First-principles data

crystal, space group, case, functional, remark, result
KF(100) (Fm-3m)/GdNbO4(110) (C2/c) stack, -, -, r2SCAN+rVV10 with HSE06 band edges, 4f levels left out, valence offset (film less substrate) -2.64 eV; conduction offset (film less substrate) 0.576 eV
P-3m1 Tm2O2S(0001) on Cmcm Ta3N5(001), -, -, r2SCAN+rVV10 with HSE06 band edges, 4f levels left out, valence offset (film less substrate) -0.171 eV; conduction offset (film less substrate) 1.73 eV
KAlF4(001) (P4/mbm)/Bi12SiO20(100) (I23) stack, -, -, r2SCAN+rVV10 with HSE06 band edges, -, valence offset (film less substrate) -2.54 eV; conduction offset (film less substrate) 3.79 eV
4H-SiC/amorphous Si0.6Zr0.4O1.22N0.52 interface, -, -, r2SCAN with hybrid band edges, a learned potential made the glass, hole barrier 1.32 eV
lead titanium oxide (PbTi3O7), "P21/m, No. 11", -, r2SCAN meta-GGA, -, bulk modulus 151 GPa
Ba3P4(010) (Fdd2)/CuGaS2(101) (I-42d) interface, -, -, r2SCAN+rVV10, -, work of separation 1.07 J/m²; shortest distance across 2.33 Å; interface dipole -2.17 eV
Ga2O3(100) (C2/m)/AlInP2(100) (P-4m2) [zincblende (110)] interface, -, -, r2SCAN+rVV10, -, work of separation 0.756 J/m²; shortest distance across 1.84 Å; interface dipole -0.606 eV
Al(100) (Fm-3m)/FeBO3(10-14) (R-3c) interface, -, -, r2SCAN+rVV10, this method failed a lab check: work of separation, work of separation 1.49 J/m²
yttrium nickel aluminum silicide (Y3NiAl3Si2), "P-62m, No. 189", "(11-20) face, no spin", r2SCAN meta-GGA, -, surface energy 1.34 J/m²
pyrochlore Tl2Ge2O7, -, (110) face, r2SCAN meta-GGA, -, ionization potential 6.78 eV
HgF2(100) (Fm-3m)/InVO4(011) (Cmcm) stack, -, -, r2SCAN+rVV10 with HSE06 band edges, -, valence offset (film less substrate) -0.492 eV; conduction offset (film less substrate) -2.66 eV
NbB(010) (Cmcm)/Si(110) (Fd-3m) contact, -, -, r2SCAN+rVV10 with HSE06 band edges, this method failed a lab check: a barrier's change between two metals on one substrate, electron barrier 0.809 eV; hole barrier 0.307 eV
RbCl(100) (Fm-3m)/AgYTe2(100) (P-421m) stack, -, -, r2SCAN+rVV10 with HSE06 band edges, -, valence offset (film less substrate) -1.24 eV; conduction offset (film less substrate) 3.62 eV
monolayer MoSSe (S side down) on IrO2(110), -, -, r2SCAN+rVV10, -, unrelaxed work of separation 0.449 J/m²; spacing 2.29 Å; work function of the contact 6.06 eV; change of vacuum level on adding the sheet -1.20 eV
R-3c Zr3O(10-11) on F-43m ZnS(110), -, -, r2SCAN+rVV10, -, shortest distance across 2.55 Å; interface dipole -1.36 eV
SiH on Bi2Te2S, -, -, r2SCAN+rVV10, -, binding energy 8.49 meV/Å²; spacing 2.89 Å; interface dipole -0.0217 eV